Computed values

Calculations on the (100) surface of Sn2SSe in Pmn21 (6.2 Å film) with LDA yield an E$_{vac}$ − E$_{CBM}$ of 4.5 eV.
Calculations on a sheet of Bi3SbTe6 in Cm (2 layers) with PBE+D3(BJ) (remark: doubtful) yield an E$_{vac}$ − E$_{CBM}$ of 4.4 eV.
With PBE, we obtain for a (010) slab of ordered Al$_{0.5}$Ga$_{0.5}$As in No. 8 (d$_{slab}$ = 9.9 Å) an E$_{vac}$ − E$_{CBM}$ of 3.9 eV.
Calculations on a free-standing 2D crystal of BrINi with HSE06 (remark: doubtful) yield an E$_{vac}$ − E$_{CBM}$ of 3.7 eV.
Calculations on a free-standing 2D crystal of tolbachite (Cl$_2$Cu) (1 ML) with PBEsol+D3 yield an E$_{vac}$ − E$_{CBM}$ of 6.2 eV.
Calculations on a (001) slab of scheelite-type GeHfO$_4$ (d$_{slab}$ = 7.8 Å) with LDA yield an E$_{vac}$ − E$_{CBM}$ of 4.1 eV.
With HSE06, we obtain for the (100) surface of HfThSi2O8 in I-4m2 (6.9 Å film) an E$_{vac}$ − E$_{CBM}$ of 2.5 eV.
With r²SCAN, we obtain for the (001) surface of monoclinic InGaO3 in C2/m (17.9 Å film) an E$_{vac}$ − E$_{CBM}$ of 5.8 eV.
With LDA, we obtain for the (100) surface of Cd2ZnSSe2 in I-4m2 (4.2 Å film) an E$_{vac}$ − E$_{CBM}$ of 3.9 eV.
Calculations on a (110) slab of NbO$_4$V in No. 109 (d$_{slab}$ = 9.4 Å) with HSE06 (remark: doubtful: this k-mesh is coarse for a metal) yield an E$_{vac}$ − E$_{CBM}$ of 4.7 eV.
Calculations on a free-standing 2D crystal of ordered MoS$_{1.5}$Te$_{0.5}$ in No. 8 (1 ML) with r2SCAN+D3(BJ) yield an E$_{vac}$ − E$_{CBM}$ of 4.0 eV.
With optB88-vdW, we obtain for a sheet of AgPb4O4Cl in P4/n (1 layer) an E$_{vac}$ − E$_{CBM}$ of 2.8 eV.